- Mn6RuIr (space group P4/m): r2SCAN permittivity at 633 nm (ε1) 6.5, permittivity at 633 nm (ε2) 31